Computed values

Compound & Symmetry & Functional & Remark & Result \\
\hline
SnSi2GeO8 & P-4m2 & SevenNet-0 (machine-learned potential) & - & volume per atom 20.9 Å³/atom \\
CoNiTi2O6 & R3, rhombohedral & HSE03 & not the ground state & highest spin magnetic moment among all atomic sites 2.581 Bohr magnetons \\